Simulation summary

1. Pb3CdSe2Te2 [R-3m], -1.5% biaxial strain in the (11-20) plane: r2SCAN cell volume per atom 30 Å³ per atom
2. orthorhombic MgCd2Te3 [C222, no. 21], C222 configuration, 27% heteroatomic pairs: r2SCAN theoretical Eg 1.2 eV
3. Hf5C4N [R-3m]: PBEsol lowest ω_opt(Γ) (< 0 if imaginary) 78.20 cm^-1
4. hexagonal Sc3RuGa3Ge2 [P-62m, no. 189]: MACE-MPA-0 (machine-learned potential) C44 69.28 GPa, isotropic Poisson ratio (VRH) 0.279, polycrystalline longitudinal elastic wave velocity vl 5.136 km s⁻¹, vt (polycrystal) 2.844 km s⁻¹, elastic Debye temperature θD 363.1 K